Simulation summary

Crystal  Space group  Case  measured  Theory  Remark  Result
4H-silicon carbide  -  platinum in an interstitial position (Pt_i), net spin 1 μB at charge +1 and 0 μB at charge 0  -  HISS  this method missed its lab check  ε(+1/0) − E_v 1.37 eV; E_c − ε(+1/0) 2.31 eV
substitutional N on the O site in amorphous In-Zn-O (In:Zn = 1:3)  -  at an O site originally bonded to Zn at 1.92 Å, Zn at 2.15 Å, In at 2.17 Å, In at 2.43 Å  -  hybrid DFT (HSE06)  a learned potential made the glass; not checked against measurements, and a related check on crystals missed; one site in one model; includes a lasting rearrangement of the glass  ε(+1/-1) − E_v 1.32 eV
ferroelectric orthorhombic hafnium oxide  -  fluorine at the oxygen position (FO), on the 4a site with 3 Hf + 1 O neighbours at a mean 2.21 Å  -  DD-RSH-CAM  this method missed its lab check  ε(+1/-1) − E_v 6.25 eV; E_c − ε(+1/-1) 0.85 eV
HZO  P-1  nitrogen at the oxygen position (NO), an ordered alloy, on the 2i site with 1 Hf + 2 Zr + 1 O neighbours at a mean 2.20 Å  -  G₀W₀@r2SCAN + r2SCAN relaxation energies  an unsure finite-size correction; the host's gap may be too narrow; not converged with the cell's size; not checked against measurements  ε(+5/+4) − E_v 0.56 eV; ε(+4/+2) − E_v 1.38 eV
ZrO2  Pca21  Pd on Zr's site  -  DD-RSH-CAM  less sure for a partly filled d or f shell; the carriers may be the host's own; a charge may not be stable  ε(+2/+1) − E_v 1.33 eV; E_c − ε(+2/+1) 5.14 eV
diamond cubic silicon  -  selenium substitutional (SeSi), in its lowest form at each charge  Si (Fd-3m): defect level below the conduction band 306.63 meV (for Se, double donor, neutral (0/+), ground state 1s(A1), isolated tetrahedral site, absorption)  DFT (r2SCAN)  -  ε(+2/+1) − E_v 0.19 eV; pressure coefficient of ε(+2/+1) − E_V -3 meV/GPa; pressure coefficient of the depth of the (+2/+1) charge transition level below the conduction band edge -15 meV/GPa
alpha-quartz silica  -  mercury at the silicon position (HgSi), net spin 0 μB at charge 0 and 1 μB at charge -1, in a metastable form at charge -1  -  DD-r2SCAN  -  ε(0/-1) − E_v 4.69 eV; E_c − ε(0/-1) 5.89 eV
Br adsorbed on free-standing single-layer 2H-MoS2  -  -  -  rev-vdW-DF2  such values missed their lab check  ε(+1/0) − E_v 0.10 eV; E_c − ε(+1/0) 1.62 eV; charge-state transition energy E(+1/0) on the absolute vacuum scale -6.06 eV; ε(0/-1) − E_v 1.13 eV; E_c − ε(0/-1) 0.60 eV; charge-state transition energy E(0/-1) on the absolute vacuum scale -5.03 eV
beta-Si3N4  P63/m  interstitial C, net spin 1 μB at charge +3 and 0 μB at charge +2, in a metastable form at charge +2  -  HISS  this method missed its lab check  ε(+3/+2) − E_v 1.11 eV; E_c − ε(+3/+2) 5.52 eV
magnesium aluminate spinel  -  lithium at the magnesium position (LiMg)  -  DD-RSH-CAM  a lower state may be missing; the carriers may be the host's own; a charge may not be stable; the host's gap may be too wide; this method missed its lab check  ε(+1/0) − E_v 1.30 eV; E_c − ε(+1/0) 7.93 eV
wurtzite gallium nitride  -  silver at the gallium position (AgGa), net spin 1 μB at charge -1 and 0 μB at charge -2, in a metastable form at charge -1  -  DD-r2SCAN  -  ε(-1/-2) − E_v 2.09 eV; E_c − ε(-1/-2) 1.60 eV
wurtzite AlN  P63mc  H on N's site  -  r2SCAN with HSE06 band edges  the host's gap may be too narrow  ε(+2/0) − E_v 3.24 eV; E_c − ε(+2/0) 2.35 eV; ε(0/-1) − E_v 4.86 eV; E_c − ε(0/-1) 0.74 eV
2H-WSe2  P63/mmc  interstitial Al  -  HSE06 + a hydrogenic model with r2SCAN's band mass  a lower state may be missing; this method missed its lab check  ε(+1/0) − E_v 1.46 eV; E_c − ε(+1/0) 0.06 eV
InGaZnO4  P2/m  W on In's site next to interstitial H, with its cations ordered, on the In site with 6 O neighbours at a mean 2.19 Å, net spin 1 μB at charge +3 and 2 μB at charge +2  -  HISS  the pair isn't bound at some charges; this method missed its lab check  ε(+3/+2) − E_v 2.84 eV; E_c − ε(+3/+2) 1.21 eV
hexagonal lanthanum oxide  P-3m1  lanthanum vacancy defect (VLa), net spin 0 μB at charge -1 and 1 μB at charge -2, in a metastable form at charge -2  -  DD-r2SCAN  one charge is never the lowest (negative U)  ε(-1/-2) − E_v 2.42 eV; E_c − ε(-1/-2) 3.61 eV
an adatom of Al on free-standing monolayer PdSe2 (pentagonal)  -  -  -  dielectric-dependent range-separated hybrid r2SCAN  such values missed their lab check  ε(+1/0) − E_v 1.11 eV; E_c − ε(+1/0) 1.69 eV; charge-state transition energy E(+1/0) on the absolute vacuum scale -5.18 eV; ε(0/-1) − E_v 1.67 eV; E_c − ε(0/-1) 1.13 eV; charge-state transition energy E(0/-1) on the absolute vacuum scale -4.63 eV